Calculated properties

crystal & symmetry & case & theory & substitution energy [eV] \\
\hline
Pt3Ag2 & P1 & Mg on the Ag site (site 3 of 4), 1 in 12 & MACE-MPA-0 (machine-learned potential) & -2.06 \\